DFT results

Formula	Space group	Case	Method	Remark	Result
CH3CCH adsorbed on Al/Cu-terminated η2-CuAl(001) (axes b < c < a)	-	-	r2SCAN+rVV10//rev-vdW-DF2	the same calculation in rev-vdW-DF2 missed its lab check	chemisorption or physisorption energy (negative if bound) -1.94 eV; E<sub>form</sub> using CH<sub>4</sub> gas and H<sub>2</sub> gas as references 3.37 eV
GaSb	F-43m	in tension along [100], other stresses relaxed	DFT-r2SCAN	-	[010] lateral strain at a longitudinal tensile strain of 1% -0.3 %; [010] lateral strain at a longitudinal tensile strain of 2.5% -0.7 %; [010] lateral strain at a longitudinal tensile strain of 5% -1.3 %; [010] lateral strain at a longitudinal tensile strain of 7.5% -1.9 %; [010] lateral strain at a longitudinal tensile strain of 10% -2.4 %; [010] lateral strain at a longitudinal tensile strain of 12.5% -2.8 %
cubic W	No. 229	randomly placed Zr atoms on W sites, 6.0 defects per 100 lattice sites	DFT-PBEsol	-	mass density 18.8 g/cm3; volumetric strain with respect to the ideal crystal with an equal number of sites (error bar of at least 0.5 percentage points) 1.6 %
B-Nb<sub>2</sub>O<sub>5</sub>	No. 15	Fe<sub>Nb</sub> center	DFT-r2SCAN	this charge state isn't settled	on-site magnetic moment of Fe in the +3 charge state, integrated over the PAW sphere 2.41 μ_B; on-site magnetic moment of Fe in the 0 charge state, integrated over the PAW sphere 2.18 μ_B; on-site magnetic moment of Fe in the -2 charge state, integrated over the PAW sphere 4.08 μ_B; on-site magnetic moment of Fe in the -3 charge state, integrated over the PAW sphere 3.75 μ_B
a-InGaZnO (In:Ga:Zn = 2:1:1)	-	O atom (bonded to 3 In and 1 Ga; 3.79 Å from the defect) at interstitial H (charge +1; as a hydroxyl; nearest metals In at 2.5 Å, In at 2.5 Å, Ga at 2.5 Å, Ga at 2.5 Å and In at 2.9 Å)	DFT-r2SCAN	such values missed their lab check; a learned potential made the glass	¹⁷O quadrupole coupling C_Q (eQV_zz/h) 2.78 MHz; EFG asymmetry parameter η 0.33
HI* on Al-terminated NiAl(100)	-	-	r2SCAN+rVV10//rev-vdW-DF2	the same calculation in rev-vdW-DF2 missed its lab check on binding energies; some starts fell apart, so it may be short-lived	free energy of adsorption with harmonic vibrational contributions at 200 °C and 10 Pa 0.71 eV; free energy of adsorption with harmonic vibrational contributions at 300 °C and 10 Pa 0.91 eV; free energy of adsorption with harmonic vibrational contributions at 400 °C and 10 Pa 1.11 eV
hydrogen interstitial (H_i) in amorphous In-Ge oxide with In:Ge = 5:1	-	q = -1, d(H–In) = 1.89 Å, 1.92 Å, d<sub>min</sub>(H···O) = 2.50 Å	DFT-r2SCAN	a learned potential made the glass; this method's wavenumbers just missed their lab check	highest harmonic vibrational frequency of H 1609 cm⁻¹; H Bader charge -0.49 e
monoclinic YAl<sub>3</sub>N<sub>4</sub>	No. 8	Ag<sub>Y</sub> center, atomically ordered alloy	DD-RSH-CAM	-	nearest-neighbour distance d<sub>NN</sub> of Ag (neighbour: N), charge -2 2.24 Å; magnitude of the Ag displacement from its lattice site for defect charge -2 0.14 Å
wurtzite AlN	No. 186	Hf<sub>Al</sub>–H<sub>i</sub>, charge -1, spin 1/2, about C1 symmetry, nucleus: Hf with 1 H at 1.86 Å and 4 N at 2.03 to 2.15 Å, part of the defect and with the most spin	DFT-HSE06	-	spin-up minus spin-down electron count in the atom's Voronoi cell 0.314 electrons; s-projected spin magnetization within the atom's PAW sphere 0.004 electrons; PAW-sphere p spin population of the atom 0.014 electrons; integrated d spin density inside the atomic PAW sphere 0.183 electrons
carbon-depositing step CHC* → CH* + C* on mixed silicon/titanium-terminated Ti<sub>5</sub>Si<sub>3</sub>(0001)	-	-	rev-vdW-DF2	not checked against measurements; the program warned about an electronic state; an adsorbed atom has sunk below the surface	reaction energy E<sub>rxn</sub>, non-interacting separate adsorbates -1.99 eV
aqueous conversion of [Sn(C6H6O7)(H2O)] (distorted seesaw, singlet, ligand bound by 1 alcohol OH and 2 carboxyl O, protonated at carboxyl O and coordinated alcohol O) to [Sn(C6H6O7)] (trigonal pyramidal, singlet, ligand bound by 1 alcohol OH and 2 carboxyl O, protonated at carboxyl O and coordinated alcohol O)	-	balanced by liquid water; ligand, in any protonation state: citrate	LC-ωPBE-D3(BJ)/SMD//B3LYP-D4 with no outer waters	not checked against measurements	standard Gibbs energy change (ΔG°, 25 °C) 0.6 kJ mol⁻¹
SiH<sub>3</sub>CH<sub>3</sub>* → CH<sub>3</sub>* + SiH<sub>3</sub>* on F-precovered, Si-terminated Mo<sub>3</sub>Si(110) (17.7 F/nm²)	-	periodic surface cell of 1.35 square nanometres	r2SCAN+rVV10//rev-vdW-DF2	not checked against measurements; the surface itself rearranges; the layer rearranges into a higher form than its reference, and a lower one may exist	reaction energy E<sub>rxn</sub>, non-interacting separate adsorbates 3.13 eV
4H-SiC	-	Ti<sub>Si</sub>–O<sub>i</sub>, 4H polytype, charge -1, spin 1/2, on the quasi-cubic site of Si, about Cs symmetry, nucleus: C with 4 Si at 1.87 to 1.89 Å, 3.5 Å from the atom with the most spin, mean of 2 alike	r2SCAN on HSE06 geometries	this charge is never the stable one; sensitive to the k-mesh; in a test radical the isotropic part was over 25% off the all-electron value	isotropic ¹³C hyperfine coupling constant 25.0 MHz; b(¹³C) (where A∥ = a + 2b) 0.80 MHz
amorphous SiO<sub>2</sub> with an OH coverage of 4.1 nm⁻²	-	etch step (*O)SiF3 + HF(g) + NH3(g) → *OH + NH3(g) + SiF4(g) (HF breaking the last Si-O back bond, with NH3 as the proton's relay; once the site has reacted with 2 HF), initial bond lengths at one Si site: Si–F 1.57, 1.57, 1.57 Å, Si–O 1.59 Å, cell area 1.45 nm²	ωB97M-V//r2SCAN+rVV10	not checked against measurements; a structure isn't fully relaxed; one patch of a glass that a learned potential made; one site of one small amorphous model; the surface is metastable, as it has a lower form	ΔE (separated reactants → separated products) 0.00 eV; overall reaction energy at the most favorable site found, separated reactants to separated products -0.11 eV; reaction energy from the separated reactants to the adsorbed products, before desorption -0.93 eV
hexagonal La<sub>2</sub>O<sub>3</sub>	-	Ge<sub>La</sub>–H<sub>i</sub>, charge +2, C1 symmetry, local vibrational mode: the 3rd highest of 3 found about its light atoms, a bend or wag of H across its bond to O	DFT-r2SCAN	-	change in harmonic vibrational frequency on ¹⁸O labelling of a neighbouring ¹⁶O atom -5.5 cm⁻¹
wurtzite AlN(0001) thin-film capacitor with its top and bottom Cr(001) electrodes shorted together	-	8 cation planes thick, bcc Cr strained to fit the film, abrupt single-domain model, at the interface that the polarization points away from	r2SCAN+rVV10	not checked against measurements	N<sub>contacts</sub>/A for N(film)–Cr(electrode) 15.4 per nm²; minimum distance between N in the film and Cr in the electrode 1.95 Å; average N(film)–Cr(electrode) contact distance 2.03 Å; N<sub>contacts</sub>/A for Al(film)–Cr(electrode) 24.0 per nm²; minimum distance between Al in the film and Cr in the electrode 2.54 Å; average Al(film)–Cr(electrode) contact distance 2.93 Å
borosilicate glass (Si<sub>30</sub>B<sub>8</sub>O<sub>72</sub> model, Si:B = 15:4)	-	one CO2 molecule, at one cell's bottleneck, in a ring of 7 Si, 3 B and 10 O atoms, centred 2.44 Å from the nearest atom of the undisturbed glass, closest contact C to O 2.69 Å	rev-vdW-DF2 on r2SCAN+rVV10 geometries	not checked against measurements; the glass is a bond-switching model	E<sub>a</sub> for permeation (highest transition state on the easiest route through the glass vs. the free gas) 0.33 eV; percolation barrier for diffusion through the glass, measured from the deepest site 0.72 eV
short-circuited TiN(111)/Pca2_1-HfO<sub>2</sub>(001)/TiN(111) heterostructure with each electrode terminated by its Ti plane	-	8 cation planes thick, rock-salt TiN strained to fit the film, abrupt single-domain model, polarization counted from cubic fluorite, with 1/2 O added for each outermost cation at its top interface, at the bottom electrode	LDA on r2SCAN+rVV10 geometries	the same calculation in r2SCAN+rVV10 missed its lab check; includes any change in the interface's bonding	n-type Schottky barrier for P away from the electrode relative to P toward it -0.25 eV
ZnEt2 adsorbed on hydroxylated monoclinic ZrO2(001), with 7.5 bridging OH per nm²	-	adsorbed without dissociation, 0.93/nm²	r2SCAN+rVV10	-	E<sub>def</sub>(surface) 0.12 eV; deformation energy of the adsorbate 0.19 eV; interaction energy between the distorted adsorbate and distorted surface -1.47 eV; E<sub>ads</sub>,nl (nonlocal dispersion part of the adsorption energy) -0.51 eV
aqueous cleavage of the Si-B bond of SiH2(OH)-BH3⁻ (a cluster model of boron-doped silicon) by water (helped by NH3)	-	microsolvated by 3 additional H2O, c(etchant) = 1 mol/L, direct path without an adduct	ωB97M-V/SMD//B3LYP-D4	this method missed its lab check	G(reactant complex) − G(separated reactants) at 25 °C 24.4 kJ mol⁻¹; ΔG(TS1) relative to reactants at infinite separation, 2 H transfers, 25 °C 148.9 kJ mol⁻¹; free energy of the intermediate before bond cleavage with respect to the isolated reactants at 25 °C 52.1 kJ mol⁻¹; Gibbs energy of the second transition state relative to the separated reactants (Si-O forms, Si-B breaks and 2 H transfers, 25 °C) 62.5 kJ/mol; Gibbs energy ΔG of the post-reactive complex relative to the reactants at infinite separation (25 °C) -71.5 kJ mol⁻¹
TiN(100) with P in place of one Ti atom 4.2 Å below the surface	-	-	BEEF-vdW on rescaled rev-vdW-DF2 geometries	the same calculation in rev-vdW-DF2 missed its lab check on pure metals	P-on-Ti defect formation energy E<sub>f</sub> (chemical potentials: gas-phase PH<sub>3</sub> − 3/2 H<sub>2</sub> for P, elemental solid for Ti) 5.62 eV
diamond (C)	-	Al<sub>C</sub>–O<sub>C</sub>, charge 0, Cs symmetry, atom: the defect's O, with 2 C and 1 Al as neighbours	DFT-r2SCAN	-	single-atom spring constant k<sub>max</sub> along the stiffest direction with all other atoms clamped 47.1 eV/Å²; middle eigenvalue of the on-site force-constant matrix with all other atoms held fixed 29.7 eV/Å²; smallest eigenvalue of the on-site force-constant matrix with all other atoms held fixed 19.9 eV/Å²
a-InGaZnO (In:Ga:Zn = 3:2:1)	-	O atom (bonded to 1 In, 1 Ga and 2 Zn at 1.90 to 2.24 Å), pristine, quenched model 4	DFT-r2SCAN	such values missed their lab check; a learned potential made the glass	¹⁷O quadrupole coupling C_Q (eQV_zz/h) 2.49 MHz; EFG asymmetry parameter η 0.26
amorphous oxide of In and Ga in the atomic ratio 3:1	-	O atom (bonded to 4 In; 3.87 Å from the defect) at interstitial H (charge -1; as a hydroxyl; nearest metals In at 2.6 Å, In at 2.6 Å, In at 3.0 Å, In at 3.0 Å and Ga at 3.2 Å)	DFT-r2SCAN	such values missed their lab check; a learned potential made the glass; it may ionize in a larger cell; metals trap two of the electrons, and in HSE06 such forms are almost never as stable as charge +1; includes a lasting rearrangement of the glass	¹⁷O quadrupole coupling C_Q (eQV_zz/h) -2.73 MHz; EFG asymmetry parameter η 0.43
clean Cu(111)	-	band of the antisymmetric deformation of CH3 bonded to N (the higher in wavenumber of 2 such; 2 modes per cell) at the reacting site after the step SiMe3(NMe2) → SiMe3* + NMe2*, slab model with a cell area of 0.9 nm²	DFT-PBEsol	such values missed their lab check in r2SCAN+rVV10; the product may have lower forms	intensity-weighted mean harmonic frequency 1418 cm⁻¹
NbAs	I41md	free-standing 0.68 nm thick (112) film, 6 atomic layers, unlike faces with the top one Nb-terminated, with 3.2 H atoms/nm² adsorbed in an ordered layer on the top face, 300 K, current along [11-1]	DFT-r2SCAN	not checked against measurements; magnetic here, unlike the bulk, perhaps spuriously; functionals differ widely on its moments	width-normalized ballistic conductance at ΔE<sub>F</sub> = -0.2 eV 1.55 G₀/nm; width-normalized ballistic conductance at ΔE<sub>F</sub> = -0.1 eV 0.890 G₀/nm; width-normalized ballistic conductance at ΔE<sub>F</sub> = +0.1 eV 1.18 G₀/nm; width-normalized ballistic conductance at ΔE<sub>F</sub> = +0.2 eV 2.24 G₀/nm
cubic Y<sub>2</sub>O<sub>3</sub>	-	Hf<sub>Y</sub>–H<sub>i</sub>, charge -1, spin 1/2, on the Y site with 6 O at a mean 2.28 Å, about C1 symmetry, nucleus: O with 4 Y at 2.21 to 2.30 Å, 2.25 Å from the atom with the most spin	DFT-HSE06	the sign means little, as η is near 1	¹⁷O nuclear quadrupole coupling e²Qq/h -0.89 MHz; EFG asymmetry parameter η 0.97
rearranged form of fluorinated β-Ga2O3(010), with terminal F and bridging F	-	recoil ejection of O from the surface, one run with a 12.45 eV kick on the O atom 1.75 Å under the highest atom, 3-fold O-Ga bonded to the surface, 50° from the outward normal at a random open azimuth, 1.37 nm² surface cell at 0 K	r2SCAN molecular dynamics	-	magnetisation integrated within the O's atomic spheres at t = 6.87 fs 0.00 μ_B; magnetisation integrated within the O's atomic spheres at t = 14.79 fs 0.47 μ_B; magnetisation integrated within the O's atomic spheres at t = 25.26 fs 1.19 μ_B; magnetisation integrated within the O's atomic spheres at t = 36.03 fs 1.35 μ_B; magnetisation integrated within the O's atomic spheres at t = 48.69 fs 1.46 μ_B; magnetisation integrated within the O's atomic spheres at t = 66.17 fs 1.55 μ_B
oxygen-deficient Mg-doped rutile TiO<sub>2</sub> (2 Ti-site Mg and 2 O vacancies in 8 f.u.)	-	lowest-energy configuration in the search, zero-stress geometry, symmetry P1, a ≤ b along the parent rutile axes	DFT (LDA)	the same calculation in r2SCAN+rVV10 missed its lab check; the rutile cell is probably only metastable; undoped rutile TiO2 comes out much too soft	proportion of the ionic dielectric response along c arising from the soft phonon 0.18
polar orthorhombic (Pca21) Hf0.5Zr0.5O2 with Y on 12.5% of the cation sites and compensating vacancies on 3.12% of the O sites	-	(001) film at -2% biaxial strain, one quasi-random Hf14Zr14Y4O62 cell, uniform polarization reversal with oxygen crossing the cation planes, through Pbcm	HSE06 on r2SCAN+rVV10 geometries	not checked against measurements	activation barrier for ferroelectric switching 169.9 meV per formula unit
amorphous InGaZnO<sub>4</sub> with a low mass density of 5.24 g cm⁻³	-	O atom (bonded to 3 Ga; 3.04 Å from the defect) at an O vacancy with one H 3.9 Å away (charge -1; as H on metal; the missing O was bonded to 2 In and 1 Ga; the metals nearest to the vacant site are In at 1.6 Å, In at 2.0 Å, In at 2.9 Å, In at 3.5 Å and Ga at 3.5 Å)	DFT-r2SCAN	such values missed their lab check; a learned potential made the glass; metals trap two of the electrons, and in HSE06 such forms are almost never as stable as charge +1	¹⁷O quadrupole coupling C_Q (eQV_zz/h) 5.69 MHz; EFG asymmetry parameter η 0.30
clean Cu<sub>2</sub>O(111) surface	-	ordered monolayer of the carboxylic acid C7HF5O2 (R-COOH → RCOO* + H*, R = pentafluorophenyl, H* on a surface anion), 2.15 × 10¹⁴ molecules/cm², 2 per cell	rev-vdW-DF2	not checked against measurements; a non-stoichiometric surface may be more stable; protons moved, so the layer isn't quite the equation's product; includes a rearrangement of the surface	ΔE<sub>rxn</sub> per molecule (vs uncoated surface + gas, negative if favourable) -1.88 eV; area-normalised energy of reaction between the uncoated substrate and the vapour (negative when exothermic) -4.0 eV/nm²